First-principles data

CrAlF₅ (space group C2/m, monoclinic) by r2SCAN+U -> max. atomic moment 3.06 μ_B, spontaneous magnetization 0.51 T
HfLi₂TeO₆ (space group R3, rhombohedral) by hybrid DFT (HSE06) -> magnetic moment per atom 0.0 μB/atom